DFT results

| crystal | symmetry | case | functional | remark | HSE06 migration energy for three-dimensional vacancy-mediated O diffusion [eV] |
|---|---|---|---|---|---|
| BaLa2NiO5 | Immm, No. 71 | ion: O, by: vacancy, directions: 3 | a search for hops corrected in HSE06 (with a learned potential, which alone relaxed some or all structures) | here with no correction for the supercell's size | 0.81 |